crystal & space group & case & theory & remark & result \\
\hline
tetragonal HgNiYGe₂ & I-4m2, no. 119 & +2.25% isotropic strain within the (001) plane & DFT-LDA & - & volume per atom 18.0 Å^3/atom \\
Rb2TlInO4 & P2/m & +1% biaxial strain in the (010) plane & HSE06 hybrid DFT & - & computed minimum vertical band gap 2.613 eV \\
monoclinic Cu₃LiO₂ & P2, no. 3 & - & DFT (PBEsol) & - & ΔHf -0.74 eV atom⁻¹ \\
tetragonal ordered BeMgSe₀.₅Te₁.₅ & P-4m2, no. 115 & - & DFT (PBEsol) & doubtful & harmonic mean of the directional hole effective masses 0.390 mₑ \\
orthorhombic ordered VGe₀.₅Si₁.₅ & Amm2, no. 38 & keeping the W₂GeSi₃ lattice & DFT-LDA & - & density of states within about 0.2 eV of the Fermi energy 0.458 states/eV per atom \\
CsCl-type CoTi & - & shear strain of +2.25% between the [001] and [110] directions & HSE06 hybrid DFT & - & density of states within about 0.2 eV of the Fermi energy 0.302 states/eV per atom; spin polarization ratio near the Fermi energy 60.94 %; maximum local spin moment 1.679 μ_B \\
AlB3P2Sb2 & Cmm2 & - & DFT (PBEsol) & - & aggregate shear-wave velocity VS 3.846 km/s; θD from elastic constants 495.6 K \\
monoclinic Al₃Ga₂InAs₄Sb₂ & Cm, no. 8 & - & WC & doubtful: it includes the strain energy of another functional's geometry & ΔHf -0.24 eV atom⁻¹ \\
monoclinic BiLaO₂Se & P2₁/m, no. 11 & - & r2SCAN+D3(BJ) & doubtful & harmonic mean of the directional hole effective masses 1.009 mₑ \\
trigonal CrW₂Se₄Te₂ & P3m1, no. 156 & -3.6% axial strain in the [0001] direction & rVV10 & not the ground state; doubtful; without LO-TO splitting & ω_max(Γ) 329 cm^-1 \\
rhombohedral CuAgF₆ & R-3, no. 148 & - & DFT-LDA & - & volume per atom 12.1 Å^3/atom \\
MgCdPb2P4 & I-4 & - & PET-OMat-S+D3(BJ) (machine-learned potential) & - & elastic constant C44 29.99 GPa; Hill-averaged Poisson ratio 0.328; polycrystalline longitudinal sound velocity 3.894 km/s; aggregate shear-wave velocity VS 1.970 km/s; θD from elastic constants 220.9 K \\
Ti4RhPd & P4/mmm & - & r2SCAN meta-GGA & - & density of states within about 0.2 eV of the Fermi energy 0.619 states/eV per atom; polarization-averaged intraband plasma energy 3.827 eV; ωp (basal plane) 4.214 eV; Drude plasma frequency for light polarized along c 2.903 eV; orientation-averaged ρλ product 13.52 10⁻¹⁶ Ω m²; ρ0λ within the basal plane 11.11 10⁻¹⁶ Ω m² \\
MgHf2Pt2 & Immm & - & revTPSS & - & ΔHf -0.73 eV atom⁻¹ \\
Sc6Sn2O & P-3m1 & - & BLYP & - & density of states within about 0.2 eV of the Fermi energy 1.353 states/eV per atom \\
NiAs-type BeS & - & - & DFT-LDA & - & computed minimum vertical band gap 3.361 eV \\
orthorhombic Zn₂HgSeTe₂ & Imm2, no. 44 & uniaxial [010] strain of +1%, laterally clamped & HSE06 hybrid DFT & without LO-TO splitting & ω_max(Γ) 192 cm^-1 \\
orthorhombic TaWGeSi₃ & Amm2, no. 38 & - & DFT (PBEsol) & - & frequency of the lowest Γ-point optical mode (negative values denote imaginary frequencies) 129.6 cm^-1; λep 0.219; mean free path of electrons at room temperature 13.83 nm \\
tetragonal ordered K₀.₂₅Rb₀.₇₅SrAs & I4mm, no. 107 & - & Hartree-Fock+SOC & - & computed energy gap 5.97 eV \\
rhombohedral In₇P₂As₂Sb₃ & R3m, no. 160 & +1.2% axial strain in the [0001] direction & DFT (PBEsol) & - & strain energy Es 1.077 meV/atom; σ_uniaxial (tensile > 0) 0.960 GPa \\
monoclinic Pd₂K₄SO₅ & Cm, no. 8 & - & SevenNet-l3i5 (machine-learned potential) & - & θD from elastic constants 279.8 K \\
orthorhombic ordered CsLi₂P₀.₅Sb₀.₅ & Pmm2, no. 25 & - & PBEsol+D4 & without LO-TO splitting & ω_max(Γ) 458 cm^-1 \\
monoclinic ordered PbSnSe₀.₅S₀.₅Te & Pm, no. 6 & - & N12 & - & volume per atom 29.9 Å^3/atom \\
tetragonal InWHf₂ & P4/mmm, no. 123 & - & r2SCAN meta-GGA & - & density of states within about 0.2 eV of the Fermi energy 0.460 states/eV per atom; avg. Fermi velocity vF 4.956 10⁵ m/s; polarization-averaged intraband plasma energy 4.053 eV; ωp (basal plane) 4.232 eV; Drude plasma frequency for light polarized along c 3.668 eV; orientation-averaged ρλ product 16.46 10⁻¹⁶ Ω m² \\